Computed values

When ZnMnTe2 in P312 is calculated with DFT (PBE) (remark: not the ground state), the theoretical density is 6.475 g/cm3, the mean distance to the closest neighbouring atom is 2.875 angstrom, the a is 7.133 angstrom, the c lattice constant is 6.556 angstrom and the average bond length from Zn to its 6 closest atoms is 2.904 angstrom. We ran DFT (PBEsol) on orthorhombic FeCoNiPt in Imm2 and found that its theoretical density is 12.85 g/cm3, its mean distance to the closest neighbouring atom is 2.510 angstrom, its a is 3.565 angstrom, its unit-cell parameter b is 3.641 angstrom, its c lattice constant is 14.67 angstrom and its average bond length from Ni to its 12 closest atoms is 2.595 angstrom. We ran DFT (PBE) on orthorhombic LiNa3O2 in Ibam and found that its theoretical density is 1.959 g/cm3, its mean distance to the closest neighbouring atom is 2.165 angstrom, its a is 5.611 angstrom, its unit-cell parameter b is 11.13 angstrom, its c lattice constant is 5.861 angstrom and its average bond length from Na to its 2 closest atoms is 2.186 angstrom. We ran DFT (PBEsol) on triclinic LiZnPTeSe3 in P1 and found that its theoretical density is 4.329 g/cm3, its mean distance to the closest neighbouring atom is 2.334 angstrom, its a is 6.055 angstrom, its unit-cell parameter b is 6.297 angstrom, its c lattice constant is 6.326 angstrom and its average bond length from Te to its 3 closest atoms is 2.614 angstrom. When triclinic YScGeSiO7 in P1 is calculated with DFT (PBE), the theoretical density is 4.035 g/cm3, the mean distance to the closest neighbouring atom is 1.781 angstrom, the a is 4.837 angstrom, the unit-cell parameter b is 5.551 angstrom, the c lattice constant is 5.615 angstrom and the average bond length from Y to its 6 closest atoms is 2.302 angstrom. When Ta2NbMoCo12 in Imm2 is calculated with DFT (PBE), the theoretical density is 11.03 g/cm3, the mean distance to the closest neighbouring atom is 2.480 angstrom, the a is 5.146 angstrom, the unit-cell parameter b is 8.255 angstrom, the c lattice constant is 8.914 angstrom and the average bond length from Nb to its 12 closest atoms is 2.589 angstrom. When monoclinic Sn2Ge3CSi4 in Cm is calculated with DFT (r2SCAN), the theoretical density is 4.547 g/cm3, the mean distance to the closest neighbouring atom is 2.284 angstrom, the a is 20.47 angstrom, the unit-cell parameter b is 3.855 angstrom, the c lattice constant is 5.572 angstrom and the interaxial angle β in the conventional cell is 105.7 deg. We ran DFT (PBEsol) on tetragonal CsRbH2 in P4/mmm and found that its theoretical density is 3.203 g/cm3, its mean distance to the closest neighbouring atom is 3.054 angstrom, its average bond length from Rb to its 6 closest atoms is 3.057 angstrom and its average bond length from Cs to its 6 closest atoms is 3.057 angstrom. We ran DFT (PBEsol) on SnPbS2 in P4/mmm and found that its theoretical density is 6.580 g/cm3, its mean distance to the closest neighbouring atom is 2.908 angstrom, its average bond length from Pb to its 6 closest atoms is 2.909 angstrom and its average bond length from Sn to its 6 closest atoms is 2.909 angstrom. In experiments on SnPbS2 (teallite, Pnma), the density is 6.36 g/cm³ (measured on mineral). When Sn2GeSiO8 in P2/m is calculated with DFT (PBE), the theoretical density is 6.047 g/cm3, the mean distance to the closest neighbouring atom is 1.901 angstrom, the a is 4.591 angstrom, the unit-cell parameter b is 3.030 angstrom, the c lattice constant is 9.201 angstrom and the interaxial angle β in the conventional cell is 91.34 deg. We ran DFT (r2SCAN) on tetragonal CdAg in P4/mmm and found that its theoretical density is 9.752 g/cm3, its mean distance to the closest neighbouring atom is 2.918 angstrom, its average bond length from Cd to its 12 closest atoms is 3.001 angstrom and its average bond length from Ag to its 12 closest atoms is 3.001 angstrom. When monoclinic Cd3HgMgSe5 in Cm is calculated with DFT (r2SCAN), the theoretical density is 5.587 g/cm3, the mean distance to the closest neighbouring atom is 2.622 angstrom, the a is 7.475 angstrom, the unit-cell parameter b is 21.60 angstrom, the c lattice constant is 7.476 angstrom and the interaxial angle β in the conventional cell is 109.5 deg. When ferroelectric lithium tantalate in R3c is calculated with DFT (PBE), the theoretical density is 7.238 g/cm3, the mean distance to the closest neighbouring atom is 1.956 angstrom, the a is 5.191 angstrom, the c lattice constant is 13.91 angstrom and the average bond length from Ta to its 3 closest atoms is 1.930 angstrom. Experiment gives it a density of 7.45 g/cm³ (3m, single crystal) and a = 5.154, c = 13.784 Å (rhombohedral R3c). We ran DFT (PBEsol) on rhombohedral ScInAl2O6 in R3 and found that its theoretical density is 4.998 g/cm3, its mean distance to the closest neighbouring atom is 1.928 angstrom, its a is 5.060 angstrom, its c lattice constant is 13.92 angstrom and its average bond length from Al to its 6 closest atoms is 1.932 angstrom. We ran DFT (PBE) on orthorhombic Cu3NbSe2S2 in Cmm2 and found that its theoretical density is 4.707 g/cm3, its mean distance to the closest neighbouring atom is 2.367 angstrom, its a is 7.824 angstrom, its unit-cell parameter b is 8.102 angstrom, its c lattice constant is 5.627 angstrom and its average bond length from S to its 4 closest atoms is 2.344 angstrom. We ran DFT (PBEsol) on cubic Zr3TaC4 in Pm-3m and found that its theoretical density is 8.541 g/cm3, its mean distance to the closest neighbouring atom is 2.303 angstrom, its a is 4.606 angstrom, its average bond length from Ta to its 6 closest atoms is 2.303 angstrom and its average bond length from Zr to its 6 closest atoms is 2.303 angstrom. We ran DFT (PBEsol) on cubic Ga4SbAs3 in P-43m and found that its theoretical density is 5.325 g/cm3, its mean distance to the closest neighbouring atom is 2.499 angstrom, its a is 5.799 angstrom, its average bond length from Sb to its 4 closest atoms is 2.591 angstrom and its average bond length from As to its 4 closest atoms is 2.486 angstrom. When NbSiC2 in Cm is calculated with DFT (PBE), the theoretical density is 5.059 g/cm3, the mean distance to the closest neighbouring atom is 1.936 angstrom, the a is 5.975 angstrom, the unit-cell parameter b is 10.19 angstrom, the c lattice constant is 4.689 angstrom and the interaxial angle β in the conventional cell is 90.10 deg. We ran DFT (PBEsol) on tetragonal SiGe2C5 in I-42m and found that its theoretical density is 4.974 g/cm3, its mean distance to the closest neighbouring atom is 1.734 angstrom, its a is 4.275 angstrom, its c lattice constant is 8.526 angstrom, its average bond length from Si to its 4 closest atoms is 1.940 angstrom and its average bond length from C to its 4 closest atoms is 1.809 angstrom. We ran DFT (PBE) on monoclinic ZrHf5C2N4 in C2/m and found that its theoretical density is 12.21 g/cm3, its mean distance to the closest neighbouring atom is 2.267 angstrom, its a is 16.83 angstrom, its unit-cell parameter b is 3.245 angstrom, its c lattice constant is 5.618 angstrom and its interaxial angle β in the conventional cell is 109.5 deg. We ran DFT (PBEsol) on cubic SnPbFeTaO6 in F-43m (remark: not the ground state) and found that its theoretical density is 8.687 g/cm3, its mean distance to the closest neighbouring atom is 2.149 angstrom, its a is 7.956 angstrom, its average bond length from Pb to its 12 closest atoms is 2.813 angstrom and its average bond length from Sn to its 12 closest atoms is 2.813 angstrom. We ran DFT (PBEsol) on triclinic Zr4TaNbW2C8 in P-1 and found that its theoretical density is 9.930 g/cm3, its mean distance to the closest neighbouring atom is 2.228 angstrom, its a is 5.554 angstrom, its unit-cell parameter b is 6.372 angstrom, its c lattice constant is 6.374 angstrom and its average bond length from Nb to its 6 closest atoms is 2.229 angstrom. When In5GaAs2N4 in Cm is calculated with DFT (PBE), the theoretical density is 6.208 g/cm3, the mean distance to the closest neighbouring atom is 2.193 angstrom, the a is 6.576 angstrom, the unit-cell parameter b is 11.19 angstrom, the c lattice constant is 6.576 angstrom and the interaxial angle β in the conventional cell is 110.0 deg. We ran DFT (r2SCAN) on monoclinic Cd2Hg6SSeTe6 in Pm and found that its theoretical density is 7.157 g/cm3, its mean distance to the closest neighbouring atom is 2.727 angstrom, its a is 6.417 angstrom, its unit-cell parameter b is 9.118 angstrom, its c lattice constant is 9.140 angstrom and its interaxial angle β in the conventional cell is 90.03 deg. When monoclinic Hf2ZrSnO8 in Cm is calculated with DFT (PBE), the theoretical density is 6.679 g/cm3, the mean distance to the closest neighbouring atom is 2.073 angstrom, the a is 11.47 angstrom, the unit-cell parameter b is 4.012 angstrom, the c lattice constant is 8.020 angstrom and the interaxial angle β in the conventional cell is 110.6 deg. When tetragonal Pb2TeS in P4/mmm is calculated with DFT (PBE), the theoretical density is 7.528 g/cm3, the mean distance to the closest neighbouring atom is 3.163 angstrom, the average bond length from S to its 6 closest atoms is 3.163 angstrom and the average bond length from Te to its 6 closest atoms is 3.163 angstrom. When trigonal SnSiGe2 in P3m1 is calculated with DFT (PBEsol), the theoretical density is 4.895 g/cm3, the mean distance to the closest neighbouring atom is 2.469 angstrom, the a is 4.101 angstrom, the c lattice constant is 6.802 angstrom, the average bond length from Si to its 4 closest atoms is 2.462 angstrom and the average bond length from Ge to its 4 closest atoms is 2.527 angstrom. When Ba3Zr2SnO9 in P-3m1 is calculated with DFT (PBEsol), the theoretical density is 6.597 g/cm3, the mean distance to the closest neighbouring atom is 2.248 angstrom, the a is 5.881 angstrom, the c lattice constant is 7.202 angstrom, the average bond length from Sn to its 6 closest atoms is 2.069 angstrom and the average bond length from Zr to its 6 closest atoms is 2.084 angstrom. We ran DFT (r2SCAN) on Ba4Hf3ZrS12 in P-1 and found that its theoretical density is 5.250 g/cm3, its mean distance to the closest neighbouring atom is 2.650 angstrom, its a is 7.012 angstrom, its unit-cell parameter b is 7.064 angstrom, its c lattice constant is 9.965 angstrom and its average bond length from Zr to its 6 closest atoms is 2.546 angstrom. We ran DFT (PBE) on orthorhombic Mg2ZnHgSeTe3 in Aem2 and found that its theoretical density is 5.056 g/cm3, its mean distance to the closest neighbouring atom is 2.659 angstrom, its a is 9.000 angstrom, its unit-cell parameter b is 9.007 angstrom, its c lattice constant is 12.58 angstrom and its average bond length from Hg to its 4 closest atoms is 2.849 angstrom. We ran DFT (PBE) on CoSnO3 in R-3 and found that its theoretical density is 6.397 g/cm3, its mean distance to the closest neighbouring atom is 2.062 angstrom, its a is 5.348 angstrom, its c lattice constant is 14.19 angstrom and its average bond length from Sn to its 6 closest atoms is 2.115 angstrom. When triclinic Mg3ZnSi4N8 in P1 is calculated with DFT (PBEsol), the theoretical density is 3.567 g/cm3, the mean distance to the closest neighbouring atom is 1.823 angstrom, the a is 5.004 angstrom, the unit-cell parameter b is 5.266 angstrom, the c lattice constant is 6.408 angstrom and the average bond length from Mg to its 4 closest atoms is 2.086 angstrom.